Crystal & Symmetry & Case & Method & WF [eV] \\
\hline
CeB$_{2}$C & R-3m & (10-11) surface, outermost layer Ce, subsurface 2 B & r2SCAN & 2.32 \\
Co2Ni & Cmcm & (100) surface, ending in half a plane of Ni over Co & r2SCAN & 4.47 \\
MgHf$_{2}$Pt$_{2}$ & P4/mbm & (110) surface, outermost layer 2 Mg, subsurface Hf & r2SCAN & 3.92 \\
BaZn$_{5}$ & Cmcm & (001) surface, outermost layer BaZn$_{3}$, subsurface 2 Zn & r2SCAN & 2.73 \\
Ba$_{2}$Pt$_{2}$Ag & Immm & (101) surface, outermost layer a half layer of Ag, subsurface Ba & r2SCAN & 2.33 \\
Y3Rh2AgIn3 & P-62m & (11-20) surface, ending in Y over Rh2Ag & r2SCAN & 3.51 \\
NdScSb & I4/mmm & (101) surface, ending in half a plane of Nd over Sc & r²SCAN+rVV10 & 3.11 \\
C15 LuFe$_{2}$ & Fd-3m & (110) surface, outermost layer a half layer of Fe, subsurface LuFe & r2SCAN & 3.68 \\
Sc$_{2}$Mg$_{2}$PtAuZn$_{2}$ & P-4m2 & (100) surface, outermost layer ScMgPtZn, subsurface ScMgAuZn & r2SCAN & 3.79 \\
Ti2Ru3As2 & R3m & (01-12) surface, ending in half a plane of Ru over 2 Ti & r2SCAN & 3.84 \\
Zr3RhPd2Al3 & P-62m & (11-21) surface, ending in 2 Pd over 2 Zr & r2SCAN & 4.10 \\
RhPt$_{4}$ & I4/m & (110) surface, outermost layer a half layer of Rh, subsurface Pt & r2SCAN & 5.02 \\
Sr$_{4}$Mn$_{3}$Ge$_{3}$O$_{15}$ & P6$_{3}$/m & (10-10) surface, outermost layer O, subsurface Sr, O and SrO$_{2}$ & r2SCAN & 3.36 \\
Y$_{4}$PdAu$_{3}$ & Pmm2 & (011) surface, outermost layer a half layer of Au, subsurface Y & r2SCAN & 3.21 \\
Ca$_{19}$In$_{8}$N$_{7}$ & Fm-3m & (111) surface, outermost layer Ca$_{6}$In$_{3}$, subsurface 3 N & r2SCAN & 3.09 \\
Sc$_{2}$MgTi & P4/mmm & (101) surface, outermost layer Ti, subsurface Sc & r2SCAN & 3.45 \\
W$_{5}$Ge$_{3}$ & I4/mcm & (100) surface, outermost layer W, subsurface Ge & r2SCAN & 4.19 \\
ScFe$_{6}$Ge$_{6}$ & P6/mmm & (10-11) surface, outermost layer 2 Ge, subsurface 3 Fe & r2SCAN & 4.61 \\
ordered ScSe$_{0.75}$S$_{0.25}$ & Cmmm & (010) surface, outermost layer Sc, subsurface 2 Se & r2SCAN & 2.97 \\
ScSi & Pnma & (100) surface, outermost layer Sc, subsurface Si & r2SCAN & 2.32 \\
Hf$_{2}$Ti$_{2}$C$_{3}$ & C2/m & (100) surface, outermost layer a half layer of C, subsurface Hf & r2SCAN & 4.87 \\
GdAuSn & P6$_{3}$mc & (0001) surface, outermost layer Gd, subsurface Au & r2SCAN & 2.24 \\
BaIrSn$_{3}$ & I4mm & (101) surface, outermost layer a half layer of Ba, subsurface Sn and Ir & r2SCAN & 2.83 \\
SrPb & Cmcm & (001) surface, ending in half a plane of SrPb over SrPb & r2SCAN & 3.25 \\
La$_{3}$Pt$_{2}$Si$_{2}$N$_{3}$ & I4/mmm & (101) surface, outermost layer a half layer of La, subsurface N and La & r2SCAN & 2.09 \\
Mn3GaN & Pm-3m & (111) surface, ending in half a plane of N over Mn3Ga & r2SCAN & 4.72 \\
La$_{3}$Ni$_{4}$Ga$_{2}$ & C2/m & (100) surface, outermost layer a half layer of La, subsurface Ni & r2SCAN & 2.53 \\
Mg(NO$_{3}$)$_{3}$ & Cc & (001) surface, outermost layer 3 O, subsurface O & r2SCAN & 8.03 \\
LaAsTe & Pnma & (102) surface, ending in half a plane of As over Te & r²SCAN+rVV10 & 4.25 \\
FeNi & C2/m & (20-1) surface, ending in Ni over Fe & r2SCAN & 4.37 \\
Co$_{5}$Ga$_{6}$ & Immm & (101) surface, outermost layer 2 Ga, subsurface 2 Co, 2 Ga and 2 Co & r2SCAN & 4.38 \\
YFe2B2 & I4/mmm & (101) surface, ending in B over Fe & r2SCAN & 4.62 \\